Calculated properties

iridium (Ir) (Fm-3m, #225), stretched along [111] with all other stress components relaxed to a constant 2 GPa hydrostatic tension, stress and strain in excess of their hydrostatic values by r2SCAN (remark: past the first instability in r2SCAN) -> H(ε = 7.5%) − H(ε = 0) in tension 132.8 meV per atom, H(ε = 10%) − H(ε = 0) in tension 219.4 meV per atom, H(ε = 12.5%) − H(ε = 0) in tension 316.7 meV per atom, H(ε = 15%) − H(ε = 0) in tension 418.7 meV per atom, H(ε = 17.5%) − H(ε = 0) in tension 521.9 meV per atom, H(ε = 20%) − H(ε = 0) in tension 624.2 meV per atom